Computed values

Formula, System, Functional, Remark, "C 1s core ionization energy (relative to the vacuum level of the surface with no adsorbate, calibrated using one experimental peak) [eV]"
(101) surface of α-cristobalite SiO2 with a single-silanol density of 4.9 nm⁻², "C atom (in C12H14O3Y; bonded to H, O, 2 C and Y) of the adsorbed product of the step O-Y(MeCp)2* + O3 → O-Y(MeCp)(MeCpO3)* (earlier: Y(MeCp)3 binds at O-H and loses MeCp as MeCpH), surface coverage 0.61 nm⁻²", HSE06 ΔSCF on r2SCAN+rVV10 geometries, "its lab check passed, but had no case like this; the product may have lower forms", 291.73
"hydroxylated monoclinic HfO2(-111), with 2.3 terminal OH and 2.3 bridging OH per nm²", "C atom (in C8H20N2OTa; bonded to 2 H, N and C; one of 2 alike) of the adsorbed product of the step O-Ta(NtBu)(NEt2)2* + H2O → O-Ta(NtBu)(NEt2)(OH)* + HNEt2 (earlier: Ta(NtBu)(NEt2)3 binds at O-H and loses NEt2 as HNEt2), coverage 0.76 per nm²", PBEsol ΔSCF on r2SCAN+rVV10 geometries, "its lab check passed, but had no case like this; the product may have lower forms", 290.99